a shorted capacitor of tetragonal (P4mm) PbZr0.5Ti0.5O3 (001) between Rh-ended RhAl(001) electrodes, 16 cation planes thick, ending in (Zr,Ti)O2 below and PbO above, ordered alloy, CsCl-type RhAl strained to fit the film, abrupt single-domain model, polarized away from the top interface, at the interface that the polarization points away from; r2SCAN+rVV10 (remark: not checked against measurements; the electrode is strained by up to 5.2%); areal density of contacts from the film's O to the electrode's Rh 6.3 per nm²; shortest length of contacts from the film's O to the electrode's Rh 1.98 Å; mean length of contacts from the film's O to the electrode's Rh 2.01 Å; areal density of contacts from the film's Pb to the electrode's Rh 6.3 per nm²; shortest length of contacts from the film's Pb to the electrode's Rh 2.64 Å; mean length of contacts from the film's Pb to the electrode's Rh 2.64 Å